gas-phase dissociative electron attachment e⁻ + TaCl3(NMe2) → TaCl3 + NMe2⁻ | ωB97M-V//ωB97X-D3(BJ) (remark: not checked against measurements; a ground state's spin is unsure; spin-contaminated) | thermochemical threshold energy at 0 K 3.23 eV
amorphous HfO₂ surface with an OH density of 6.7 nm⁻², reaction OH* + EtSH → SEt* + H2O (EtSH = ethanethiol), 1.19 nm² cell, gas at 10 Pa | transition-state theory on rev-vdW-DF2//r2SCAN+rVV10 (remark: not checked against measurements; one patch of a glass that a learned potential made) | Arrhenius activation energy of desorption of the gaseous product (250 °C) 0.71 eV | log10 of the rate constant of desorption of the gaseous product in s⁻¹ (250 °C) 9.5